Computed values

We ran DFT (r2SCAN) on diffusion of the interstitial O along the coincidence interface of RhAl(110) with O-terminated α-quartz SiO2(0001) (domain-matched at 10:6 surface unit cells, 0° twist, SiO$_{2}$ carrying strains of 0.9% and -1.1%) (remark: this method missed its lab check; an idealized interface; metastable, as the host can rebuild around the defect; some host atoms leave their sites in the lowest form) and found that its segregation energy from the same defect in bulk RhAl (negative if bound) is -2.76 eV.

When diffusion of the interstitial O along the Σ5 (310)[001] symmetric tilt grain boundary in CsCl-type RhAl is calculated with RPBE (remark: not checked against measurements), the segregation energy from the same defect in bulk RhAl (negative if bound) is -2.57 eV.